monoclinic HfO2 [P21/c], sulfur substitutional on oxygen adjacent to a calcium substitutional on hafnium (S_O–Ca_Hf), charge +2, on the O site with 3 Hf at 2.04 to 2.14 Å, atom: O with 1 S at 1.65 Å, 2 Hf at 2.09 to 2.48 Å and 1 Ca at 2.32 Å, 1.6 Å from the defect
functional: PBEsol ΔSCF on r2SCAN geometries
remark: such values missed their lab check
O 1s binding energy shift with respect to the corresponding site in the pristine bulk: 2.33 eV
O 1s binding energy minus its site-averaged value in the defect-free lattice: 2.09 eV

Ru(0001), with a quarter layer of O in hcp hollows (2×2), gain peak (mostly the antisymmetric N-C stretch of CH3 bonded to N) in the infrared difference spectrum (after less before, reacting groups only, field normal to the surface, 20 cm-1 line width) of the step Hf(NMe2)4 → Hf(NMe2)3* + NMe2*, in-plane cell area of 1.0 nm²
functional: r2SCAN+rVV10
remark: not checked against measurements; the product may have lower forms
IR intensity gain per cell, expressed as a single line of equal peak height: 7.1 km/mol

the reaction Ru(C6H6)(chd)* → Ru(cyclo[CCHCHCHCHCH])(chd)* + H* on Al-terminated RuAl(100) precovered with 1.2 chd per nm², 1.61 nm² cell, chd: 1,3-cyclohexadiene
functional: optB88-vdW//rev-vdW-DF2
remark: the same calculation in rev-vdW-DF2 missed its lab check on clean surfaces' barriers; the barrier may be too low, as DFT didn't follow the whole path
reaction barrier measured from the adsorbed reactant: 0.69 eV
ΔE_TS relative to the clean surface (gas-phase reference for both): -0.18 eV

wurtzite GaN [P63mc], Mg on Ga's site next to a vacancy of N, net spin 1 μB at charge +1 and 0 μB at charge 0
functional: DD-r2SCAN
remark: one charge is never the lowest (negative U); such barriers missed their lab check, and real ones can be far lower
classical barrier for electron capture at charge state +1 (configuration-coordinate diagram): 0.74 eV
Marcus barrier for electron capture in charge state +1: 0.77 eV
E_b (Marcus), hole capture, q = 0: 0.00 eV

gaseous Cu2(C6H6F9O3P)4(O2CCF3)2 in the saturated vapor over solid Cu2(C6H6F9O3P)4(O2CCF3)2 (C6H6F9O3P has SMILES FC(F)(F)COP(OCC(F)(F)F)OCC(F)(F)F), P21/c molecular crystal, primitive cell of 2 formula units, disorder represented by an ordered model
functional: r2SCAN+rVV10//rev-vdW-DF2
remark: the same calculation in rev-vdW-DF2 missed its lab check on differences between like compounds; melting and decomposition are ignored; a very soft mode may overstate the entropy and pressure
mole fraction x at the 1 Torr vapor-pressure temperature: 0.0047

low-quartz SiO2(0001), initially bare with surface Si-O-Si linkages, after 3.5 O per square nanometer are each substituted with 2 F, removal of one surface atom as SiF4(g), surface area of 1.44 nm² per cell
functional: r2SCAN+rVV10
remark: not checked against measurements; a rebuilt layer, which a real surface needn't reach; an upper bound
removal energy of the most easily removed site found, with surface species providing any ligands: 4.41 eV

zircon-type HfSiO4, zinc substitutional on hafnium (Zn_Hf), total spin moment of 0 μB in the 0 charge state and 1 μB in the -1 charge state, with a metastable structure in the -1 charge state
functional: DD-r2SCAN
remark: a lower electronic state was found; one charge is never the lowest (negative U); such values missed their lab check
E_em for electron capture at q = 0 (vertical, if radiative): 1.53 eV
vertical excitation energy from the VBM to the defect level, initial charge state 0: 7.05 eV

amorphous In-Zn oxide (In:Zn = 1:1), O atom (bonded to 2 In and 1 Zn; to 3 In and 1 Zn without the defect; 3.95 Å from the defect) at an O vacancy with one H 2.0 Å away (charge -1; as H on metal; the missing O was bonded to 3 In and 1 Zn; the metals nearest to the vacant site are Zn at 1.5 Å, In at 2.0 Å, In at 2.3 Å, In at 2.8 Å and In at 3.0 Å)
functional: LAK on r2SCAN geometries
remark: such values missed their lab check; a learned potential made the glass; it may ionize in a larger cell; metals trap two of the electrons, and in HSE06 such forms are almost never as stable as charge +1
¹⁷O C_Q: 4.45 MHz

the reaction SiCl3N(C(CH3)(NCH3))(CH3)* → SiCl2N(C(CH3)(NCH3))(CH3)* + Cl* on Ni/Si-terminated NiSi(010) (axes b < a < c)
functional: harmonic transition-state theory on rev-vdW-DF2
remark: this method missed its lab check on barriers; a lower, chelated state may have been missed; the saddle is mainly another motion than the bond's breaking
log10 of the forward rate coefficient in s⁻¹ at 200 °C: 6.3
log10 of the forward rate coefficient in s⁻¹ at 300 °C: 7.4
log10 of the forward rate coefficient in s⁻¹ at 400 °C: 8.2

the gas-phase protolysis W(OH)Cl4 + H2O → W(OH)2Cl3 + HCl
functional: transition-state theory with Eckart tunneling on PW6B95-D3(BJ)//ωB97X-D3(BJ)
remark: the same calculation in ωB97M-V missed its lab check on rates; strong spin-orbit coupling is left out
common logarithm of the high-pressure limiting rate coefficient in cm³ molecule⁻¹ s⁻¹ at 100 °C: -15.0
common logarithm of the high-pressure limiting rate coefficient in cm³ molecule⁻¹ s⁻¹ at 200 °C: -14.7
common logarithm of the high-pressure limiting rate coefficient in cm³ molecule⁻¹ s⁻¹ at 300 °C: -14.5
common logarithm of the high-pressure limiting rate coefficient in cm³ molecule⁻¹ s⁻¹ at 400 °C: -14.3

H/Si(110) (initially one H atop each surface Si) with 4.8 × 10¹⁴ cm⁻² of added HCl, recoil ejection of H from the surface, PKA: H with 1 H–Si bond to the surface, depth from topmost atom: 0.81 Å, E_PKA = 4.299 eV, direction: outward normal, cell: 1.25 nm², temperature: 0 K, one trajectory
functional: r2SCAN molecular dynamics
maximum restoring force F_max on H: 2.95 eV/Å
vertical rise Δz of H at maximum force: 1.15 Å
polar emission angle as the H comes clear of the surface: 42 °
lateral kinetic energy of the H atom as it clears the surface: 0.15 eV
substrate kinetic energy as the hydrogen atom escapes from the surface: 0.11 eV
maximum displacement magnitude among slab atoms when the H recoil has just cleared the surface: 0.21 Å

w-AlN, sulfur substitutional on nitrogen adjacent to a magnesium substitutional on aluminum (S_N–Mg_Al), charge +1, spin 1/2, about Cs symmetry, nucleus: Al with 4 N at 1.86 to 1.96 Å, 1.96 Å from the atom with the most spin
functional: PBEsol on HSE06 geometries
remark: the isotropic part lacks core polarization
isotropic ²⁷Al HFCC: -16.8 MHz
axial part b of the aluminum-27 hyperfine interaction (A∥ = A_iso + 2b): 1.60 MHz

Al,Y-codoped m-HfO2 (P21/c), 3.12% Al and 3.12% Y per cation site, compensating V_O on 1.56% of O sites, fully relaxed, single Hf30AlYO63 SQS
functional: r2SCAN
remark: not checked against measurements
pseudocubic lattice parameter, shortest axis: 5.125 Å
intermediate axis length of the pseudocubic unit cell: 5.178 Å
max(a_pc, b_pc, c_pc): 5.282 Å

dissociation of adsorbed SiBr2I2 into adsorbed SiBr2I and I on Mo/Si-terminated tetragonal MoSi2(110)
functional: harmonic transition-state theory on RPBE//rev-vdW-DF2
remark: the barrier may be too low, as DFT didn't follow the whole path
log10 of the forward rate coefficient in s⁻¹ at 200 °C: 9.5
log10 of the forward rate coefficient in s⁻¹ at 300 °C: 10.0
log10 of the forward rate coefficient in s⁻¹ at 400 °C: 10.3
300 °C reverse rate constant per site at unit coverages, log10(k/s⁻¹): 3.4
reactive sticking coefficient at 300 °C (log10): 0.0

the aqueous cleavage of the Si-O bond of Si(CH=CH2)(CH3)2-OSiH3 (a cluster model of a silylated oxide or low-k film) by water (helped by H3PO4), 3 further explicit waters, etchant at 1 mol/L, associative path
functional: PBE0-D3(BJ)/SMD//B3LYP-D4
remark: this method missed its lab check; in ωB97M-V/SMD it lies below a neighboring minimum, so is no barrier from that side
ΔG_TS2 (Si-O breaking + 2 H transfers, T = 25 °C, relative to the free reactants): 103.3 kJ/mol

reaction of [MoO2(C2H2O4)(C2O4)(OH)]⁻ with C2H2O4 in water to give [MoO2(C2HO4)(C2H2O4)(C2O4)]⁻ and H2O, ligand, in any protonation state: oxalate
functional: ωB97M-V/SMD//B3LYP-D4 with 12 explicit outer waters
remark: not checked against measurements, and ωB97M-V/SMD's mean absolute error on binding constants is 2.5 log units
logarithmic equilibrium constant log K at 25 °C: -2.6
standard reaction Gibbs energy at 25 °C: 15.0 kJ/mol

β-Ga2O3, lead substitutional on gallium (Pb_Ga), charge 0, spin 1/2, on the Ga site with 6 O at a mean 2.00 Å, about Cs symmetry, nucleus: Ga with 6 O at 1.92 to 2.10 Å, 5.49 Å from the atom with the most spin, mean of 2 alike
functional: HSE06
remark: this charge is never the stable one; the isotropic part lacks core polarization
principal value of A(⁶⁹Ga) closest to zero: 13.9 MHz
⁶⁹Ga principal hyperfine coupling constant (second largest in magnitude): 14.0 MHz
⁶⁹Ga principal hyperfine coupling constant (largest in magnitude): 14.5 MHz

gas-phase ligand exchange Pt(CH3)2(1,5-cyclooctadiene) + TiCl4 → Pt(CH3)(1,5-cyclooctadiene)Cl + Ti(CH3)Cl3, cod: 1,5-cyclooctadiene
functional: transition-state theory with Eckart tunneling on ωB97M-V//ωB97X-D3(BJ)
remark: not checked against measurements
log10 of the per-collision reaction probability at 100 °C in the high-pressure limit: -15.4
log10 of the per-collision reaction probability at 200 °C in the high-pressure limit: -13.6
log10 of the per-collision reaction probability at 300 °C in the high-pressure limit: -12.4
log10 of the per-collision reaction probability at 400 °C in the high-pressure limit: -11.5

4H-SiC [P63mc], sulfur substitutional on silicon (S_Si), 4H polytype, charge 0, Cs symmetry, local vibrational mode: the highest of 4 found about its light atoms, mostly of atoms other than the defect's S, in a phonon gap
functional: HSE06 at r2SCAN's lattice
remark: its lab check passed, but had no case like this
harm. freq.: 738 cm-1

O interstitial in amorphous InGaZnO4 (cooling rate 3 K/ps), charge 0, as a peroxide ion, with O bonded to Ga at 2.01 Å, In at 2.19 Å, In at 2.30 Å, and O bonded to Zn at 1.96 Å, In at 2.42 Å
functional: r2SCAN
remark: a learned potential made the glass
distance between the two bonded oxygen atoms: 1.465 Å
harmonic wavenumber of the highest localised defect vibration (host immobilised): 870 cm-1
mean q_Bader of that O: -0.72 e

amorphous mixed oxide of indium, gallium and zinc in the atomic proportions 1:1:2, O atom (bonded to 1 In and 2 Zn; 3.62 Å from the defect) at an O vacancy with one H 3.1 Å away (charge -1; as H on metal; the missing O was bonded to 1 In, 1 Ga and 2 Zn; the metals nearest to the vacant site are In at 1.7 Å, In at 2.1 Å, Zn at 2.2 Å, Ga at 2.7 Å and Zn at 3.2 Å)
functional: r2SCAN
remark: such values missed their lab check; a learned potential made the glass; metals trap two of the electrons, and in HSE06 such forms are almost never as stable as charge +1; includes a lasting rearrangement of the glass
¹⁷O C_Q: 4.86 MHz
η_Q: 0.34

an O vacancy near the interface of Si4O5N2 on Si(001), 0.6 Å into the Si from interface 2
functional: HISS
remark: one site in one model; shallow levels aren't counted; a nearby site is lower; a lower state of another sort isn't counted
charge state stable for all Fermi levels in the Si band gap: 0.00 e

vitreous Al3O3N, reaction Al-N + NH3 → Al-NH2 + H-N of one molecule with one Al-N bond, one 2.04 Å bond chosen for a low-energy saddle point, first shell 1 O + 3 N around the attacked Al and 4 Al around the leaving N, whose remaining bonds make angles of 107°, 110° and 112° with that bond
functional: rev-vdW-DF2 on r2SCAN+rVV10 geometries
remark: the same calculation in r2SCAN+rVV10 missed its lab check on reaction energies; a learned potential made the glass; other bonds change too; the search is unsure in glasses with a metal
reaction energy relative to the gas-phase molecule and the pristine glass (negative = exothermic): 0.38 eV

theta-Al2O3, silicon substitutional on aluminum adjacent to a gallium substitutional on aluminum (Si_Al–Ga_Al), charge 0, spin 1/2, on the Al site with 4 O at a mean 1.77 Å and the Al site with 4 O at a mean 1.77 Å, about C1 symmetry, nucleus: Si with 4 O at 1.66 to 1.72 Å, part of the defect and with the most spin
functional: r2SCAN on HSE06 geometries
remark: this charge is never the stable one
Voronoi spin population of the atom: 0.252 electrons